With a learned potential (on structures that it relaxed and DFT didn't), we obtain for BC3N in R3m (ion: Cu, by: interstitial, directions: 1) a lowest barrier to long-range interstitial Cu migration from a machine-learned interatomic potential of 0.02 eV.